DFT results

[r2SCAN] Tc₃Co (0001) [P6₃/mmc], no spin: surface energy = 2.8 J m⁻²
[RPBE] CaF2-type NiSi₂ (remark: +0.27 eV on another face): adsorption energy of atomic hydrogen at the GGA-RPBE level = -0.16 eV
[HSE06] BeZnP4 [Pbca]: calculated smallest direct band-gap energy Eg,dir = 1.81 eV
[PBEsol] Zr₂₄Au₁₀C₁₂PS [P2₁/m], compare: elements: GGA-PBEsol atomic volume = 16.31 Å3/atom, PBEsol formation enthalpy ΔHf at 0 K = -0.805 eV/atom, largest atomic magnetic moment calculated with the PBEsol functional = 0.00 μ_B
[vdW-DF-cx] TaSeBr [C2/m], no spin: V/N = 23 Å3/atom
[r2SCAN] WRh4Zn3 [P4/mmm], (100) surface: non-dissociative H₂ adsorption energy with the r2SCAN functional = -0.64 eV
[HSE06] Al₂₄SnGe₄TcO₄₈ [P2]: calculated electronic band gap = 3.2 eV
[r²SCAN+rVV10] Na₃ScCl₆ [C2/m], no spin: mass per unit volume = 2.27 g/cc, cohesion energy = 3.82 eV/atom
[r2SCAN] Mg₇Zn₁₀As₂Te₁₄ [Fmm2]: V/N = 29 Å3/atom
[r²SCAN+rVV10] Li₂MgSnSe₄ [P2₁]: shear modulus μ = 13 GPa, elastic modulus = 35 GPa
[r2SCAN] Ca₂Al₂O₅ [Pbam]: formation energy from the elements = -3.2 eV/atom; vs experiment: Ca2Al2O5 (amorphous): formation enthalpy -695 kcal/mol (298 K, glass)
[r2SCAN] BaSrPt2O6 [Pmmn]: incompressibility = 158 GPa
[RPA, on RPBE's structures] Rh2Bi [Pnma], (001) surface, sites: 1: ΔE_ads of OH at the RPA level = 0.08 eV
[r2SCAN] Pt₅Zn₃ (221) [Cmmm]: electron work function = 5.1 eV
[PBEsol] ZrW₃Re₄N₁₂ [C2/m]: incompressibility = 255 GPa
[PBEsol] PdGaSn [F-43m]: calculated electronic band gap = 0.0 eV
[r²SCAN+rVV10] ScInSe₂ [P6₃/mmc]: shear modulus μ = 29 GPa, elastic modulus = 72 GPa
[HSE06] Sr₃Cr₂Ge₃O₁₂ [Ia-3d]: calculated electronic band gap = 4.8 eV
[r2SCAN] MgIn14TcO24 [P1]: formation energy from the elements = -1.9 eV/atom
[r2SCAN] TaAsO₅ [Ama2]: incompressibility = 42 GPa
[r2SCAN] TaRh₃Al₂ [P4/mmm]: formation energy from the elements = -1.0 eV/atom
[the RPA on formation and cohesion (on r²SCAN's orbitals)] Ti2BN [P63/mmc] (remark: from hcp Ti): RPA formation energy = -1.31 eV/atom
[r²SCAN+rVV10] Pr₃NiTe [P2₁/m]: mass per unit volume = 6.97 g/cc, decomposition energy (negative if stable) = 19 meV atom⁻¹, Fermi-level density of states = 0.90 per eV per atom
[r²SCAN+U] Y₆CoV₅O₂₄ [F222]: magnetic moment per atom = 0.1 Bohr magnetons per atom